Calculated properties

According to vdW-DF-cx, B2 ScAl [Pm-3m] has a volume of 18.9 Å3/atom.